compound, symmetry, system, theory, D(E) averaged from about 0.2 eV below to about 0.2 eV above E_F [states/eV per atom], mean magnitude of the group velocity on the Fermi surface [10⁵ m/s]
Lu2AsBi, R-3m, on the lattice of Lu2PBi, SCAN, 0.195, 7.276